At the LAK on r2SCAN geometries level, a Ga atom (bonded to 4 O at 1.83 to 1.90 Å) in amorphous InGaZnO$_4$ with a low mass density of 5.53 g cm⁻³ (melt-quench model no. 8, without defects) (remark: such values missed their lab check; a learned potential made the glass) shows a ⁷¹Ga NMR quadrupolar coupling parameter C_Q of -23.5 MHz.